First-principles data

Within r2SCAN+rVV10, the reaction O-H* + SiMe(NMe2)3 → O-SiMe(NMe2)2* + HNMe2 (first ligand exchange) on amorphous SiO2 with 4.1 OH per nm² (1.45 nm² cell) (remark: this method missed its lab check on barriers; one patch of a glass that a learned potential made) is found to have a forward barrier from the adsorbed state of 0.89 eV, a transition-state energy relative to the separated reactants of -0.48 eV, a reverse barrier from the adsorbed products of 1.48 eV and a largest energy rise from any state to any later state along the reaction coordinate, including product desorption of 0.89 eV.